Simulation summary

Formula & Case & Theory & Remark & Result \\
\hline
InGaZnO4 in a low-density amorphous state at 5.24 g/cm³ & O atom (neighbours Ga at 1.92 Å (which has 4 O), In at 2.16 Å (4 O), In at 2.37 Å (6 O), Zn at 2.37 Å (4 O); 2.19 Å from the defect) at an O vacancy (charge +2; the missing O was bonded to 1 In and 2 Ga; nearest metals Ga at 1.9 Å, Ga at 2.0 Å, In at 2.6 Å, In at 3.0 Å and Zn at 3.5 Å) & LAK on r2SCAN geometries & such values missed their lab check; a learned potential made the glass & quadrupole coupling C_Q of ¹⁷O -3.78 MHz; field-gradient asymmetry η 0.46 \\
amorphous In-Ga-O with In:Ga = 1:5 & O atom (bonded to 3 Ga at 1.84 to 2.07 Å), quenched structure 1, no defects & r2SCAN with semicore states & such values missed their lab check; a learned potential made the glass & quadrupole coupling C_Q of ¹⁷O -3.87 MHz \\
amorphous In-Zn-O with In:Zn = 1:3 & O atom (bonded to 4 In at 2.12 to 2.63 Å), quenched structure 3, no defects & r2SCAN with semicore states & such values missed their lab check; a learned potential made the glass; the sign means little, as η is near 1 & quadrupole coupling C_Q of ¹⁷O 3.32 MHz \\
amorphous Ga-Zn oxide (Ga:Zn = 2:1) & O atom (bonded to 2 Ga and 1 Zn at 1.84 to 1.96 Å), defect-free, quenched sample 1 & r2SCAN with semicore states & such values missed their lab check; a learned potential made the glass & quadrupole coupling C_Q of ¹⁷O 6.07 MHz \\
In-Ga-Zn oxide (amorphous, 1:3:2 metal atomic ratio) & O atom (bonded to 2 In, 1 Ga and 1 Zn; 3.42 Å from the defect) at an O vacancy holding one H (charge -1; as H on metal; the missing O was bonded to 3 Ga; nearest metals Ga at 1.4 Å, In at 2.1 Å, Zn at 2.4 Å, Ga at 3.3 Å and Ga at 3.4 Å) & LAK on r2SCAN geometries & such values missed their lab check; a learned potential made the glass; metals trap two of the electrons, and in HSE06 such forms are almost never as stable as charge +1 & quadrupole coupling C_Q of ¹⁷O -1.94 MHz \\
amorphous In-Zn oxide (In:Zn = 1:2) & O atom (bonded to 2 In and 2 Zn; 2.75 Å from the defect) at an O vacancy holding one H (charge -1; as H on metal; the missing O was bonded to 4 In; nearest metals In at 1.9 Å, In at 2.2 Å, In at 2.3 Å, In at 2.7 Å and Zn at 2.9 Å) & HSE06 on r2SCAN geometries & such values missed their lab check; a learned potential made the glass; it may ionize in a larger cell; metals trap two of the electrons, and in HSE06 such forms are almost never as stable as charge +1 & quadrupole coupling C_Q of ¹⁷O 1.11 MHz \\
In-Ga-Zn oxide (amorphous, 2:1:2 metal atomic ratio) & O atom (bonded to 2 In and 2 Zn; 2.64 Å from the defect) at an O vacancy (charge +2; the missing O was bonded to 3 In; nearest metals In at 2.2 Å, In at 2.9 Å, In at 3.0 Å, Zn at 3.1 Å and Ga at 3.6 Å) & LAK on r2SCAN geometries & such values missed their lab check; a learned potential made the glass & quadrupole coupling C_Q of ¹⁷O 2.85 MHz \\
amorphous Ga2O3 & O atom (bonded to 3 Ga; 3.10 Å from the defect) at interstitial H (charge +1; as a hydroxyl; nearest metals Ga at 2.3 Å, Ga at 2.4 Å, Ga at 2.5 Å, Ga at 2.7 Å and Ga at 3.1 Å) & LAK on r2SCAN geometries & such values missed their lab check; a learned potential made the glass & quadrupole coupling C_Q of ¹⁷O 4.59 MHz \\